## 6R-TaS2 in R3m, +1.2% shear strain between [11-20] and [0001]
LDA results
density of states N(E) averaged over approximately EF ± 0.2 eV: 0.596 states/eV per atom

## HfNi2Al5 in I4/mmm, -4.5% biaxial strain in the (001) plane, other dimensions held
r²SCAN+rVV10 results
density of states N(E) averaged over approximately EF ± 0.2 eV: 0.243 states/eV per atom
strain energy: 66.03 meV atom⁻¹
mean in-plane stress (negative in compression): -18.44 GPa

## Mg5Hf3 in I4/mmm
BLYP results
density of states N(E) averaged over approximately EF ± 0.2 eV: 0.968 states/eV per atom

## Sc4P3S in Cmmm, -0.8% biaxial strain in the (100) plane
HSE06 results
density of states N(E) averaged over approximately EF ± 0.2 eV: 0.176 states/eV per atom

## ordered In0.75Al0.25P in R-3m
LDA results
remark: doubtful
density of states N(E) averaged over approximately EF ± 0.2 eV: 0.494 states/eV per atom

## V6CrRu in Cmmm, P = 20 GPa
r2SCAN results
density of states N(E) averaged over approximately EF ± 0.2 eV: 0.943 states/eV per atom

## CdNbPt2 in P4/mmm, constrained to the MgNbPt2 lattice
LDA results
density of states N(E) averaged over approximately EF ± 0.2 eV: 0.455 states/eV per atom

## Zn3PrBi2 in P-3m1, +1.2% equibiaxial strain in (0001)
SOGGA results
density of states N(E) averaged over approximately EF ± 0.2 eV: 1.571 states/eV per atom
spin polarisation in the vicinity of the Fermi level: 79.34 %
maximum local spin moment: 2.113 μB

## LaCoSnN in P4/nmm
N12 results
density of states N(E) averaged over approximately EF ± 0.2 eV: 0.778 states/eV per atom
maximum local spin moment: 0.000 μB

## Ta6FeP2 in P-62m, [1-100]–[11-20] shear strain: +2.25%
r2SCAN results
density of states N(E) averaged over approximately EF ± 0.2 eV: 0.652 states/eV per atom
strain energy: 2.550 meV atom⁻¹
tangential stress: 2.334 GPa

## ZrRh6Al in P4/mmm, -1% equibiaxial strain in (001)
PBEsol results
density of states N(E) averaged over approximately EF ± 0.2 eV: 0.814 states/eV per atom
strain energy: 2.807 meV atom⁻¹
mean in-plane stress (negative in compression): -2.966 GPa

## MgTaAu6 in P4/mmm, +2.4% equibiaxial strain in (100)
r²SCAN+SOC results
density of states N(E) averaged over approximately EF ± 0.2 eV: 0.500 states/eV per atom